DFT results

V-substituted Si$_3$Ge (P-4m2, 2.08% of Si atoms replaced, dopant density 7.5×10²⁰ cm⁻³), ordered alloy, periodic neutral dopants, 2Si+2Ge neighbor site, undoped r2SCAN lattice parameters, site sym. mm2, w/o SOC / r2SCAN meta-GGA (remark: not checked against measurements; another form is close in energy, and other methods may prefer it) / CBM weight on V 1.3 % / CBM spin splitting (minority − majority) 0.002 eV